DFT results

compound; symmetry; system; method; generalized coordinate change ΔQ, charge states +1/0 [amu^½ Å]; ΔR_max between charge states +1 and 0 [angstrom]
monoclinic HfO₂; No. 14; Os_{Hf}, net spin 3 μB at charge +1 and 2 μB at charge 0; HISS; 1.59; 0.13